DFT results

rev-vdW-DF2 run on the reaction Ni(acac)2* → Ni(acac)* + acac* on Ni/Si-terminated NiSi(111) precovered with 2.6 N(CH3)2 per nm², 1.54 nm² cell, acac: acetylacetonate (remark: the layer rearranges into a higher form than its reference, and a lower one may exist; a lower path may have been missed; DFT didn't follow the whole path) finished: d(Ni–O) at the transition state for the bond being cleaved = 2.19 Å, TS imaginary mode frequency with a frozen slab (absolute value) = 66 cm^-1, total net Bader charge of the adsorbed species in the TS geometry = -1.95 e, ZPE correction to E_a,fwd = -0.03 eV